[optB86b-vdW] K4PCl in P-6m2, no. 187 (remark: doubtful: it includes the strain energy of another functional's geometry): formation energy per atom = -0.84 eV/atom
[vdW-DF-cx] Ti3ZrSi4 in Pm, no. 6: formation energy per atom = -0.84 eV/atom
[GGA-PBE] Nb2C in Fd-3m (remark: doubtful: it includes the strain energy of another functional's geometry): formation energy per atom = -0.42 eV/atom [lab value: Nb2C (β): formation enthalpy = -195 kJ/mol, or -0.674 eV/atom (298.15 K)]
[r²SCAN] Sr2CaMoO6 in Fm-3m: formation energy per atom = -2.91 eV/atom
[LDA] Y2InAlN4 in P2/m: formation energy per atom = -1.35 eV/atom
[GGA-PBE] ZnCdS2 in P-4m2, no. 115 (remark: doubtful: it includes the strain energy of another functional's geometry): formation energy per atom = -0.72 eV/atom
[LAK] RuCoPtNi in Pmmm (remark: not the ground state; doubtful: it includes the strain energy of another functional's geometry): formation energy per atom = -0.05 eV/atom
[GGA-PBE] GaTlF4 in I-4m2, no. 119: formation energy per atom = -2.25 eV/atom